DFT results

r²SCAN+rVV10 gives the band of the antisymmetric C-H stretch of CH3 bonded to N (one mode per cell) at the reacting site after the step SiMe3(NMe2) → SiMe3* + NMe2* on clean alpha-Al2O3 (0001) (A_cell = 1.4 nm²) (remark: the product may have lower forms) a mean length of the stretching bonds of 1.096 Å and a Cartesian force constant between the bond's two atoms (along the bond) of 28.8 eV/Å².
r2SCAN gives an O atom (neighbours Zn at 1.97 Å (which has 4 O), Zn at 1.98 Å (5 O), Zn at 2.07 Å (4 O), In at 2.16 Å (5 O); 2.86 Å from the defect) at an O vacancy (charge +2; the missing O was bonded to 2 In and 2 Zn; nearest metals In at 1.8 Å, Zn at 2.2 Å, Zn at 2.5 Å, In at 2.9 Å and Zn at 3.2 Å) in non-crystalline In-Zn oxide of metal composition In:Zn = 1:5 (remark: not checked against measurements; a learned potential made the glass; without the cell's charged background, about 0.2 eV higher per unit of positive charge; with the core hole its sign may differ) an initial-state O 1s binding-energy shift (relative to its element's mean in the defect-free film) of -0.06 eV and an initial-state O 1s binding-energy shift (relative to the same atom without the defect) of 0.39 eV.